[PBEsol] Co₃PdNi₂(101) surface (space group P4/mmm, #123), 9.8-Å-thick slab: density of states within about 0.2 eV of the Fermi level = 1.332 states/eV per atom, spin polarisation near the Fermi level = -76.85 %, largest spin moment on one atom = 1.945 μB